vanadium aluminum carbide (space group P6_3/mmc, No. 194), tungsten interstitial (W_i); r²SCAN (remark: not checked against measurements; it pushes an atom of Al off its site); solution energy of W relative to bulk W 4.77 eV
pyridine adsorbed on bare monoclinic ZrO2(001), not dissociated, surface concentration 0.93E14 cm-2; r²SCAN+rVV10 (remark: the surface is metastable, as it has a lower form; a bond of the surface opens); adsorption energy (negative if bound) -2.00 eV
orthorhombic (Pca2_1) ZrO2(001) ferroelectric capacitor with Ta-terminated TaN(111) electrodes at zero bias, 8 cation layers, rock-salt TaN strained to match the film, abrupt interfaces, single domain, polarization referenced to cubic fluorite; PBEsol on r²SCAN+rVV10 geometries (remark: the same calculation in r2SCAN+rVV10 missed its lab check; an electrode reconstructed; includes any change in the interface's bonding); change in electron barrier height on polarisation reversal (pointing away from the electrode minus towards it) -0.69 eV
Sb on Si's site near the interface of SiO2 on Si3N4, 1.3 Å into the amorphous SiO2 from interface 2, at a site bonded to 1 N + 3 O, Fermi level at the VBM of amorphous Si3N4, against rhombohedral Sb and Si; r²SCAN (remark: one site in one model; not checked against measurements); formation energy, charge state +1 5.61 eV; formation energy, charge state 0 5.19 eV; formation energy, charge state -1 5.65 eV